Task: estimate the r2SCAN+rVV10 result for thortveitite-type Mn2As2O7(110) (10.4-Å-thick slab) (remark: not the ground state).
Answer: ionization potential 5.67 eV

Q: What does r2SCAN meta-GGA give for the (110) surface of Cs2LiFeCl6 [Fm-3m] (7.1 Å film) (remark: not the ground state)?
A: The net magnetic moment is 0.50 μB per atom.

Task: estimate the r2SCAN meta-GGA result for Al substituting for Ga (4-fold site) in Ba2Au4ZnGa3 [C222] (1 in 9).
Answer: lattice constant a 6.607 Å, lattice constant b 6.609 Å, lattice constant c 10.45 Å, mean distance from the doped site to its 4 nearest neighbours 2.625 Å and change in volume per atom 0.016 %

Task: estimate the DFT (PBEsol) result for a neutral In-site vacancy in Hf-Au-In compound HfAuIn [#139] (30-atom supercell, referenced to the pure elements).
Answer: formation energy 1.41 eV